First-principles data

Q: What does r²SCAN+U give for Ag3CuF8Li3 in C2/m, No. 12?
A: The NN Cu–F separation is 1.88 angstrom, the NN Li–F separation is 2.01 angstrom and the NN Ag–F separation is 2.28 angstrom.